Simulation summary

- TiNaF4 [Pbcn, No. 60]: r2SCAN calculated band gap with all the Na removed 3.86 eV